Formula	Symmetry	Theory	Density of states within about 0.2 eV of the Fermi level [states/eV per atom]	Spin polarisation near the Fermi level [%]	Largest spin moment on one atom [μB]
cubic CdPr3C	Pm-3m	r²SCAN	3.120	75.69	2.143
tetragonal VHfO4	P4/mmm	GGA-PBE	0.323	100	1.005